{"formula": "orthorhombic Sr3As4 (010)", "sg": "#43", "case": "film 13.3 angstroms in thickness", "xc": "PBE+D3(BJ)", "computed smallest direct gap [eV]": 0.731}
{"formula": "Sn2PbS2Se", "sg": "Cmcm", "xc": "r2SCAN+rVV10", "atomic volume [Å3/atom]": 25.7}